First-principles data

Compound  System  Method  Remark  Result
Ge(111):H (1 H per top Ge)  etch step (*Ge)SiH(OH)2 + H2O(g) → *GeH + SiH(OH)3(g) (H2O breaking the last Si-Ge back bond), simulation cell of 1.25 nm²  HSE06-D3(BJ)//r²SCAN+rVV10  r2SCAN+rVV10 missed its lab check on barriers  reaction barrier measured from the adsorbed initial state 1.14 eV; ΔETS vs. isolated reactants 0.74 eV; activation energy of the reverse reaction starting from the adsorbed products 1.59 eV
hydroxylated wurtzite ZnO(0001) with 5.6×10¹⁴ cm⁻² bridging OH groups  reaction O-InMe(dmp)* + H2O → O-In(OH)(dmp)* + CH4 (co-reactant's ligand exchange; following O-H* + InMe2(dmp) → O-InMe(dmp)* + CH4; the grafted In is bonded to one O and one OH of the surface; dmp = 3-dimethylaminopropyl), A = 1.08 nm² per surface cell  HSE06-D3(BJ)//r²SCAN+rVV10  r2SCAN+rVV10 missed its lab check on barriers; a higher saddle may lie on the way; other bonds change too; the polar slab has an unscreened field; the reference surface relaxed to a lower form  activation energy with respect to the adsorbed reactant 1.56 eV; energy of the transition state above the separated reactants 0.54 eV; reverse reaction barrier relative to the adsorbed product state 1.06 eV; energetic span δE, max(Ej − Ei) with state j after state i, desorption included 1.56 eV
vitreous Si2N2O  reaction Si-N + CH3OH → Si-OCH3 + H-N of one molecule with one Si-N bond, at the bond with the lowest TS energy found  rev-vdW-DF2 on r²SCAN+rVV10 geometries  barely checked against measurements; a learned potential made the glass; probably about 0.2 eV too low, to judge by coupled cluster on molecules; the attacked bond doesn't fully break; includes the molecule's move from another atom, where it may react more easily  barrier to reaction from the molecule's energetically most favourable state beside the bond 0.99 eV
clean a-Al2O3 surface  etch step (*Br)(*O)(*OH)2AlBr2 → the surface without it + AlBr3(g) (AlBr3 leaving; once the site has reacted with 3 HBr), at the Al that starts bonded to O at 1.86, O at 1.92, O at 1.96, Br at 2.42, Br at 2.60 and Br at 2.65 Å, whose 1.92 Å bond breaks, whose 1.86 Å bond breaks, whose 1.96 Å bond breaks, 1.11 nm² cell  rev-vdW-DF2//r²SCAN+rVV10  not checked against measurements; one patch of a glass that a learned potential made; the products lie above the transition state; the saddle covers only part of the step; the saddle may be that of another motion  reaction barrier height 1.00 eV; maximum energy increase from any state to any later state along the reaction path, counting desorption 2.49 eV
otherwise clean InN(11-20)  reaction CH3* + H* → CH4(g) (recombinative desorption) at two bonded surface atoms (In-CH3 and N-H), 1.40 nm² cell  r²SCAN+rVV10  this method missed its lab check on barriers; a higher saddle may lie on the way; the saddle covers only a later part of the step; the surface rearranged as it relaxed  forward activation energy 1.64 eV
amorphous Si3N4 with 4.3 NH2 and 4.3 NH per nm²  reaction NH2* + H2S → SH* + NH3 (surface group's replacement), in-plane supercell area of 1.16 nm²  r²SCAN+rVV10  not checked against measurements; a higher saddle may lie on the way; its edge-sharing tetrahedra may be unusually reactive; one patch of a glass that a learned potential made  ΔE‡ relative to the adsorbed reactants 0.97 eV; ΔETS (vs. separated reactants) 0.43 eV
silanol-terminated SiO2(101) in the α-cristobalite structure, αOH = 4.9 OH/nm² (single silanols only)  reaction O-GeMe3* + O3 → O-GeMe2(OOOMe)* (oxidant's insertion; following O-H* + GeMe4 → O-GeMe3* + CH4; the grafted Ge is bonded to one O of the surface), A = 1.63 nm² per surface cell  HSE06-D3(BJ)//r²SCAN+rVV10  not checked against measurements; one determinant describes ozone poorly  activation energy with respect to the adsorbed reactant 1.14 eV; energy of the transition state above the separated reactants 0.96 eV; barrier for the reverse reaction 3.38 eV; overall activation energy, largest rise from any state to a later one 1.14 eV
hydroxylated β-Ga2O3(010), with 5.8 terminal OH and 5.8 bridging OH per nm²  reaction O-H* + GaI3 → O-GaI2* + HI (first ligand exchange), 1.37 nm² cell  HSE06-D3(BJ)//r²SCAN+rVV10  r2SCAN+rVV10 missed its lab check on barriers; a lower path may exist  activation energy with respect to the adsorbed reactant 1.65 eV; energy of the transition state above the separated reactants -0.31 eV; reverse reaction barrier relative to the adsorbed product state 0.93 eV; energetic span δE, max(Ej − Ei) with state j after state i, desorption included 1.65 eV
Si(110):F (1 F per top Si)  etch step (*Si)(*SiF)2SiF + F2(g) → (*Si)(*SiF)SiF2 + *SiF2 (F2 breaking the Si-Si chain bond), simulation cell of 1.25 nm²  RPBE//r²SCAN+rVV10  r2SCAN+rVV10 missed its lab check on barriers; a lower path may exist; for an etchant aimed at that atom, though a free one may go elsewhere  reaction barrier measured from the adsorbed initial state 0.21 eV; ΔETS vs. isolated reactants 0.31 eV; overall activation energy (maximum energy increase from any state to any subsequent state) 0.31 eV
hydroxylated rutile SnO2(110) at terminal and bridging OH coverages of 4.7 and 4.7 per nm²  reaction O-H* + O-GaEt2* → (O)2GaEt* + C2H6 (later ligand exchange; following O-H* + GaEt3 → O-GaEt2* + C2H6; the grafted Ga is bonded to one O and one OH of the surface), A = 1.29 nm² per surface cell  HSE06-D3(BJ)//r²SCAN+rVV10  r2SCAN+rVV10 missed its lab check on barriers; a lower path may exist; other bonds change too; sensitive to the slab's thickness  forward activation energy 1.32 eV; reverse reaction barrier relative to the adsorbed product state 0.73 eV
fluorinated (111) facet of bixbyite In2O3 carrying 3.4 F per square nanometre  ligand transfer F* + SiCl3(CH3) → Cl* + SiFCl2(CH3), which hands Cl to a top In atom (originally bonded to 3 O and 3 F), surface area of 1.78 nm² per cell  RPBE//r²SCAN+rVV10  r2SCAN+rVV10 missed its lab check on barriers; the reagent may bind far more strongly at the surface's O  reaction barrier with respect to the adsorbed reactant 1.35 eV; highest overall barrier between any state and a later state, with the desorption step counted 1.71 eV
Si0.5Ge0.5(100)(2×1) with one Cl per dimer atom  etch step Cl(g) → Cl (on its neighbour Si), with the surface's Ge-Si parted (the first reaction of Cl• near the Ge-Si dimer bond of (*Si)2(*SiCl)GeCl), near the site: one Si atom starts bonded to Cl at 2.04, Ge at 2.38, Ge at 2.39, Ge at 2.46 Å, 1.22 nm² cell  r²SCAN+rVV10  this method missed its lab check on barriers; another bond may react more easily; no saddle was found; one random arrangement of the alloy; semilocal DFT tends to lower or remove radicals' barriers; the barrier from the intact adsorbed state is unknown  Ea from the initial state of the path 0.00 eV
otherwise H-covered Ge(001)-2×1  reaction Cl* + H* → HCl(g) (recombinative desorption) at facing atoms of two dimer rows (Ge-Cl and Sn-H), 2.56 nm² cell  RPBE//r²SCAN+rVV10  r2SCAN+rVV10 missed its lab check on barriers  forward activation energy 1.76 eV; reverse reaction barrier relative to the adsorbed product state 0.12 eV; energetic span δE, max(Ej − Ei) with state j after state i, desorption included 1.76 eV
amorphous Ta2O5 with 4.7 OH per nm²  reaction O-AlEt2* + H2O → O-AlEt(OH)* + C2H6 (co-reactant's ligand exchange; following O-H* + AlEt3 → O-AlEt2* + C2H6; the grafted Al is bonded to one O and one OH of the surface), 1.27 nm² cell  HSE06-D3(BJ)//r²SCAN+rVV10  r2SCAN+rVV10 missed its lab check on barriers; a lower path may exist; one patch of a glass that a learned potential made  activation energy with respect to the adsorbed reactant 1.04 eV; energy of the transition state above the separated reactants 0.22 eV; reverse reaction barrier relative to the adsorbed product state 1.97 eV
vitreous InGaZnO4  reaction Ga-O + H2O → Ga-OH + H-O of one molecule with one Ga-O bond, attack on Ga with 5 O ligands, at one bond of length 1.91 Å selected for a low TS, leaving O attached to 2 Ga and 1 In at 104° and 105° relative to the bond  PBE0-D3(BJ) on r²SCAN+rVV10 geometries  barely checked against measurements; a learned potential made the glass; other bonds change too; probably about 0.2 eV too low, to judge by coupled cluster on molecules; the search is unsure in glasses with a metal; includes the molecule's move from another atom, where it may react more easily; a higher saddle may lie on the way  barrier to reaction from the molecule's energetically most favourable state beside the bond 0.90 eV
H-covered 4H-SiC(000-1) surface with steps one bilayer high  reaction H(g) + H* → H2(g) (abstraction by a radical) at a surface Si atom at a step's edge, A = 2.62 nm² per surface cell  r²SCAN+rVV10  this method missed its lab check on barriers; no saddle was found  activation barrier relative to the start of the reaction pathway 0.00 eV; energetic span δE, max(Ej − Ei) with state j after state i, desorption included 0.06 eV